[r2SCAN with a full core hole] low-density a-InGaZnO₄ model with ρ = 5.53 g·cm⁻³, O atom (of a hydroxyl; neighbours Ga at 1.95 Å (which has 4 O), Zn at 2.07 Å (5 O), Zn at 2.36 Å (5 O); H at 0.968 Å; 0.97 Å from the defect) at interstitial H (charge +1; as a hydroxyl; nearest metals Ga at 2.3 Å, Zn at 2.6 Å, Zn at 2.9 Å, Zn at 3.6 Å and Zn at 3.6 Å) (remark: such values missed their lab check; a learned potential made the glass; includes a lasting rearrangement of the glass): O K-edge absorption onset shift relative to the same atom without the defect = 1.53 eV, shift in the center of gravity of the O K-edge absorption relative to the same atom without the defect = 0.55 eV
[optB88-vdW//r2SCAN+rVV10] a-SiO₂ with an OH site density of 4.1 sites/nm², reaction [C4H11O2Si]* + Ru(tmm)(CO)3 → [C4H11O2Si]Ru(tmm)(CO)2* + CO (Ru(tmm)(CO)3 = tricarbonyl(trimethylenemethane)ruthenium) at a full inhibitor layer of butyltrihydroxysilane (bound by Si(nBu)(OH)3 + H* → SiC4H11O2* + H2O; 2.8 per nm²), cell footprint 1.45 nm² (remark: not checked against measurements; one patch of a glass that a learned potential made; the separated products may be too high; the slab has a lower form): E(separated products) − E(separated reactants) = 0.70 eV